{"compound": "orthorhombic Ir5Sr2Ge4", "space_group": "Fmmm, #69", "method": "r²SCAN", "density of states N(E) averaged over approximately EF ± 0.4 eV [states/eV per atom]": 0.340}
{"compound": "tetragonal Pd4ScAs2", "space_group": "P4_2/mnm, #136", "system": "As-site P, 1 in 8", "method": "HSE", "density of states N(E) averaged over approximately EF ± 0.4 eV [states/eV per atom]": 0.399}
{"compound": "monoclinic MoTi2ZrN2", "space_group": "P2/m, #10", "system": "N-site O (next to 4 Ti and 2 Zr), 1 in 8", "method": "HSE", "density of states N(E) averaged over approximately EF ± 0.4 eV [states/eV per atom]": 0.342}
{"compound": "orthorhombic In2CuPd5", "space_group": "Pbam, #55", "method": "GGA-PBEsol", "density of states N(E) averaged over approximately EF ± 0.4 eV [states/eV per atom]": 0.435}
{"compound": "orthorhombic PtSi", "space_group": "Pnma", "method": "r²SCAN+SOC", "density of states N(E) averaged over approximately EF ± 0.4 eV [states/eV per atom]": 0.244}
{"compound": "tetragonal CuMn2Ge", "space_group": "P4/mmm, #123", "method": "BLYP", "density of states N(E) averaged over approximately EF ± 0.4 eV [states/eV per atom]": 0.674, "spin polarization ratio near the Fermi energy [%]": -24.24, "maximum local spin moment [Bohr magnetons]": 2.628}
{"compound": "monoclinic Sc4NS", "space_group": "C2/m, #12", "system": "N-site Cl, 1 in 6", "method": "HSE12s", "density of states N(E) averaged over approximately EF ± 0.4 eV [states/eV per atom]": 0.551}
{"compound": "orthorhombic Sc3CAs", "space_group": "Cmcm, #63", "system": "Sc-site La (14-fold site), 16.7% La", "method": "HSEsol", "density of states N(E) averaged over approximately EF ± 0.4 eV [states/eV per atom]": 0.566}
{"compound": "tetragonal SnAlPt5", "space_group": "P4/mmm, #123", "system": "neutral interstitial Pt, 28-atom cell", "method": "r²SCAN", "density of states N(E) averaged over approximately EF ± 0.4 eV [states/eV per atom]": 0.418}
{"compound": "hexagonal Co3Si", "space_group": "P6_3/mmc, #194", "system": "Co-site Cu, 1 in 18", "method": "r²SCAN+rVV10", "density of states N(E) averaged over approximately EF ± 0.4 eV [states/eV per atom]": 1.063}
{"compound": "trigonal molybdenum mononitride (MoN)", "space_group": "P3m1, #156", "system": "Mo-site Ir, 1 in 18", "method": "SG4", "density of states N(E) averaged over approximately EF ± 0.4 eV [states/eV per atom]": 0.499}
{"compound": "orthorhombic Nb7TaP8", "space_group": "Cmm2, #35", "method": "HSE", "density of states N(E) averaged over approximately EF ± 0.4 eV [states/eV per atom]": 0.126, "Hill shear modulus [GPa]": 122.1, "Young's modulus E in the Hill approximation [GPa]": 307.1, "Voigt-Reuss-Hill Poisson ratio ν_VRH": 0.257}
{"compound": "Au8Cu7Mo", "space_group": "Fmmm", "system": "close pair", "method": "HSE", "density of states N(E) averaged over approximately EF ± 0.4 eV [states/eV per atom]": 0.299}
{"compound": "trigonal AlIn5N4As2", "space_group": "P3m1, #156", "method": "HSE", "density of states N(E) averaged over approximately EF ± 0.4 eV [states/eV per atom]": 0.114}
{"compound": "LiYbW2O8", "space_group": "P2/c", "system": "neutral O vacancy (site 3 of 4), 48-atom cell", "method": "r²SCAN", "density of states N(E) averaged over approximately EF ± 0.4 eV [states/eV per atom]": 0.349}
{"compound": "tetragonal MoTa", "space_group": "I4/mmm, #139", "system": "Ta-site Nb (8-fold site), 1 in 16", "method": "r²SCAN", "density of states N(E) averaged over approximately EF ± 0.4 eV [states/eV per atom]": 0.642}